First-principles data

compound, space group, system, theory, remark, result, lab value
BaNiSn2, R-3m, -, MACE-MPA-0 (machine-learned potential), -, enthalpy of formation -0.45 eV/atom, -
ScRhCuSi2, I-4m2, -, PET-OMat-S (machine-learned potential), without LO-TO splitting, highest optical phonon frequency at Γ 481 cm^-1, -
YCu4Zn2, I4/mmm, -, PET-OMat-S (machine-learned potential), -, G_Hill 36.01 GPa; Young's modulus (Voigt–Reuss–Hill average) 96.60 GPa; elastic stiffness coefficient c11 153.9 GPa; elastic stiffness coefficient c12 90.91 GPa; elastic stiffness coefficient c13 58.00 GPa; elastic stiffness coefficient c33 192.2 GPa, -
BaAuZn2Sn, I4mm, -, HISS, -, lowest optical-branch frequency at the BZ center (negative for an imaginary mode) 52.88 cm^-1, -
B1 aluminium nitride, -, under biaxial strain of +1% in the (001) plane, vdW-DF3-opt1, -, calculated band gap 4.16 eV, "unstrained AlN (wurtzite, P63mc): band gap 6.0 eV (300 K)"
ordered Zr1.5Ti0.5NbN3, P3m1, -, MACE-MPA-0 (machine-learned potential), without LO-TO splitting, highest optical phonon frequency at Γ 622 cm^-1, -
Au2AgIn2Sn, P-4m2, under biaxial strain of -2.25% in the (001) plane, HSE12s, doubtful, strain energy per atom 5.507 meV per atom, -
CrNiAuPd, Pmmm, -, PBEsol+DMFT, -, calculated band gap 0.00 eV, -
VInO3, R-3, -, r2SCAN, -, harmonic mean of the directional hole effective masses 4.407 m0; maximum local spin moment 1.641 μB, -
Mn2RhB2, Cmmm, -, r2SCAN, without LO-TO splitting, highest optical phonon frequency at Γ 788 cm^-1, -
ordered Ga0.6Al0.4N, Imm2, -, r2SCAN, -, "relative permittivity ε_r (electronic contribution, averaged over directions) 4.924; static refractive index n(0) averaged over directions 2.219", -
ordered GaP0.5As0.375Sb0.125, P3m1, -, GFN1-xTB (tight binding), -, cell volume per atom 23.8 Å³ per atom, -